DFT results

We ran r2SCAN on Ta₃Mo₂Ir [P4/mmm, tetragonal] and found that its plasma energy ħω_p is 4.31 eV, its rms Fermi velocity ⟨v_F²⟩^(1/2) is 4.10 ×10⁵ m/s, its λ × ρ_0 is 12.7 ×10⁻¹⁶ Ω m², its minimum unscreened plasma frequency is 3.75 eV, its ω_p,max is 4.56 eV and its product of bulk resistivity and mean free path (ρ_0λ) along the optimal axis is 11.6 ×10⁻¹⁶ Ω m².
When Ba5Pt2O9 [P321] is calculated with r²SCAN shifted to the HSE06 gap, the absorption threshold for vertical transitions at α = 1 μm⁻¹ is 3.81 eV, the calculated absorption edge offset above E_g is 0.13 eV, the absorption threshold for vertical transitions at α = 10 μm⁻¹ is 4.11 eV, the α_direct at λ = 589 nm is 0.00 per μm and the ideal solar cell efficiency η (thickness L = 0.5 μm, direct absorption) is 0.3 %.
When TlCu2ZrF8 [C2/m] is calculated with r2SCAN, the Cu atomic magnetic moment μ(Cu) is 0.42 μ_B.
We ran r²SCAN+U+rVV10 on CoTeO4 [P2/m] and found that its ⟨μ_spin(Co)⟩ including induced moments is 3 μ_B.
We ran r2SCAN on La5CoPb3 [P63/mcm] and found that its cobalt electric field gradient (V_zz) is 1.71 ×10²¹ V/m², its quadrupole asymmetry parameter for cobalt is 0.00, its Co NQCC (absolute value) is 17.4 MHz, its highest-frequency Co NQR line is 3.72 MHz, its lead electric field gradient (V_zz) is 31.1 ×10²¹ V/m² and its quadrupole asymmetry parameter for lead is 0.50.
We ran r²SCAN+U+rVV10 on Tl₃CoBr₅ [I4/mcm, tetragonal] and found that its minimum cobalt–bromine bond distance d_min is 2.41 Å and its minimum thallium–bromine bond distance d_min is 3.24 Å.
We ran r²SCAN+U+rVV10 on Ni₂CoBr₆ [C2/m, monoclinic] and found that its magnetization M is 0.00 μ_B/atom.
We ran r²SCAN+U on Fr₂RbNiF₆ [I4/mmm, tetragonal] and found that its density of states effective mass for electrons is 6.0 m_0, its conduction band effective density of states N_c at 300 K is 3.7e+20 per cm³, its energy offset of the next same-spin conduction band is 4.68 eV, its separation between the spin-up and spin-down conduction band minima is 1.51 eV, its effective hole mass is 3.6 m_0 and its m_h* (DOS) is 7.4 m_0.
We ran r²SCAN+rVV10 on La3Cu3Bi4 [I-43d] and found that its energy above the convex hull is 8 meV atom⁻¹, its cohesive energy per atom is 4.31 eV atom⁻¹, its density ρ is 9.52 g/cm3 and its spin-orbit-corrected formation energy per atom is -0.754 eV atom⁻¹.
We ran r²SCAN shifted to the HSE06 gap on ZnTa2O6 [P42/mnm] and found that its refractive index n (λ → ∞) is 2.17, its electronic part of the relative permittivity (ε_el) is 4.69, its optical constant n at 589 nm is 2.23, its birefringence in the long-wavelength limit is 0.067, its Δn at 589 nm is 0.066 and its Abbe number V_d is 28.
We ran r²SCAN+rVV10 on KGe₂Se₄ [Cm, monoclinic] and found that its energy above the convex hull is 0.0 meV atom⁻¹, its cohesive energy per atom is 3.46 eV atom⁻¹ and its density ρ is 4.14 g/cm3.
We ran r2SCAN on BaSc(PO4)2 [P-3m1] and found that its calculated VBM–CBM gap is 0.00 eV.